DFT (r2SCAN) gives an In atom (bonded to 5 O; to 6 O without the defect; 2.37 Å from the defect) at an O vacancy (charge +2; the missing O was bonded to 4 In; nearest metals In at 2.3 Å, In at 2.4 Å, In at 2.5 Å, In at 2.6 Å and In at 3.6 Å) in amorphous oxide with a metal composition of In:Ga:Zn = 3:1:1 (remark: such values missed their lab check, which had only other elements; a learned potential made the glass) a quadrupole coupling C_Q of ¹¹⁵In of -337 MHz and a field-gradient asymmetry η of 0.78.
HSE06 on r2SCAN geometries predicts that an In atom (with a share of the trapped electrons; neighbours O at 2.11, 2.21, 2.23 and 2.35 Å; nearest metal Zn at 2.58 Å; 2.5 Å from the defect) at interstitial H (charge -1; as a hydroxyl; nearest metals In at 2.5 Å, In at 2.5 Å, In at 2.7 Å, Zn at 2.8 Å and Zn at 2.8 Å) in amorphous InGaZnO4 (cooled at 3 K/ps) (remark: such values missed their lab check, which had only other elements; a learned potential made the glass; it may ionize in a larger cell; metals trap two of the electrons, and in HSE06 such forms are almost never as stable as charge +1; includes a lasting rearrangement of the glass) has a quadrupole coupling C_Q of ¹¹⁵In of -346 MHz and a field-gradient asymmetry η of 0.58.